Se replacing As adjacent to O replacing As (Se$_\text{As}$–O$_\text{As}$) in GaAs (charge state +1, total spin 1/2, point group approx. Cs) was studied in DD-PBE0 on HSE06 geometries (remark: this charge is never the stable one), where its net spin magnetization summed over all As sites equals 0.31 electrons, its net spin magnetization summed over all Ga sites equals 0.55 electrons, its net spin magnetization summed over all O sites equals 0.08 electrons and its net spin magnetization summed over all Se sites equals 0.05 electrons.